MS0 predicts that ordered KCaAs₀.₅P₀.₅ in P4mm (remark: doubtful: it includes the strain energy of another functional's geometry) has an energy relative to the composition-weighted average of KCaAs and KCaP in their P4/nmm forms of 1.820 meV atom⁻¹.